DFT results

Crystal  Symmetry  Theory  Remark  Result
Al3InTe4  P63mc, hexagonal  r2SCAN and r2SCAN+rVV10  signs depend on the cell's orientation  optical-phonon contribution to the Pockels tensor element r33 -0.56 pm/V; optical-phonon contribution to the Pockels tensor element r13 -0.14 pm/V; optical-phonon contribution to the Pockels tensor element r51 0.03 pm/V
As4Be2SiSn  I-4, tetragonal  r2SCAN meta-GGA  signs depend on the cell's orientation  optical-phonon contribution to the Pockels tensor element r63 0.07 pm/V; optical-phonon contribution to the Pockels tensor element r41 0.47 pm/V; optical-phonon contribution to the Pockels tensor element r51 -0.03 pm/V; optical-phonon contribution to the Pockels tensor element r13 -0.13 pm/V
O10Sn3Ti2  Cmm2, orthorhombic  r2SCAN meta-GGA  signs depend on the cell's orientation  optical-phonon contribution to the Pockels tensor element r42 4.92 pm/V; optical-phonon contribution to the Pockels tensor element r51 -1.04 pm/V; optical-phonon contribution to the Pockels tensor element r23 -0.94 pm/V; optical-phonon contribution to the Pockels tensor element r13 0.34 pm/V; optical-phonon contribution to the Pockels tensor element r33 -0.31 pm/V
Ag3PO4  R3c  r2SCAN meta-GGA  signs depend on the cell's orientation  optical-phonon contribution to the Pockels tensor element r13 -3.35 pm/V; optical-phonon contribution to the Pockels tensor element r22 1.63 pm/V; optical-phonon contribution to the Pockels tensor element r51 -1.02 pm/V; optical-phonon contribution to the Pockels tensor element r33 0.91 pm/V
O6Pb2TiZr  R3m, rhombohedral  r2SCAN meta-GGA  signs depend on the cell's orientation  optical-phonon contribution to the Pockels tensor element r33 14.2 pm/V; optical-phonon contribution to the Pockels tensor element r51 12.4 pm/V; optical-phonon contribution to the Pockels tensor element r22 -8.48 pm/V; optical-phonon contribution to the Pockels tensor element r13 5.36 pm/V
Al5BO9  Cmc21, orthorhombic  r2SCAN meta-GGA  signs depend on the cell's orientation  optical-phonon contribution to the Pockels tensor element r23 -0.32 pm/V; optical-phonon contribution to the Pockels tensor element r13 0.14 pm/V; optical-phonon contribution to the Pockels tensor element r51 0.13 pm/V; optical-phonon contribution to the Pockels tensor element r42 -0.04 pm/V; optical-phonon contribution to the Pockels tensor element r33 0.02 pm/V
BaCaMgPSb  Cmc21, orthorhombic  r2SCAN and r2SCAN+rVV10  signs depend on the cell's orientation  optical-phonon contribution to the Pockels tensor element r33 2.60 pm/V; optical-phonon contribution to the Pockels tensor element r13 -1.08 pm/V; optical-phonon contribution to the Pockels tensor element r42 -0.84 pm/V; optical-phonon contribution to the Pockels tensor element r23 0.95 pm/V; optical-phonon contribution to the Pockels tensor element r51 -0.33 pm/V
Mg3S2Se  Cc, monoclinic  r2SCAN meta-GGA  signs depend on the cell's orientation  optical-phonon contribution to the Pockels tensor element r33 -0.79 pm/V; optical-phonon contribution to the Pockels tensor element r21 -0.57 pm/V; optical-phonon contribution to the Pockels tensor element r62 -0.57 pm/V; optical-phonon contribution to the Pockels tensor element r11 0.56 pm/V; optical-phonon contribution to the Pockels tensor element r13 0.41 pm/V; optical-phonon contribution to the Pockels tensor element r23 0.40 pm/V
AlCuSe4Si  I-4, tetragonal  r2SCAN meta-GGA  signs depend on the cell's orientation  optical-phonon contribution to the Pockels tensor element r41 0.83 pm/V; optical-phonon contribution to the Pockels tensor element r63 0.30 pm/V; optical-phonon contribution to the Pockels tensor element r51 0.02 pm/V; optical-phonon contribution to the Pockels tensor element r13 0.12 pm/V
P2S6Sn  R3, rhombohedral  r2SCAN and r2SCAN+rVV10  signs depend on the cell's orientation  optical-phonon contribution to the Pockels tensor element r33 0.42 pm/V; optical-phonon contribution to the Pockels tensor element r22 0.25 pm/V; optical-phonon contribution to the Pockels tensor element r11 0.01 pm/V; optical-phonon contribution to the Pockels tensor element r51 0.14 pm/V; optical-phonon contribution to the Pockels tensor element r13 0.01 pm/V; optical-phonon contribution to the Pockels tensor element r41 0.02 pm/V
SeO2  Cc  r2SCAN and r2SCAN+rVV10  signs depend on the cell's orientation  optical-phonon contribution to the Pockels tensor element r11 -6.52 pm/V; optical-phonon contribution to the Pockels tensor element r51 -6.19 pm/V; optical-phonon contribution to the Pockels tensor element r23 3.75 pm/V; optical-phonon contribution to the Pockels tensor element r33 2.14 pm/V; optical-phonon contribution to the Pockels tensor element r53 -2.13 pm/V; optical-phonon contribution to the Pockels tensor element r62 1.94 pm/V
InLa5S8  I-4, tetragonal  r2SCAN meta-GGA  signs depend on the cell's orientation  optical-phonon contribution to the Pockels tensor element r63 -0.14 pm/V; optical-phonon contribution to the Pockels tensor element r51 -0.37 pm/V; optical-phonon contribution to the Pockels tensor element r41 0.40 pm/V; optical-phonon contribution to the Pockels tensor element r13 0.32 pm/V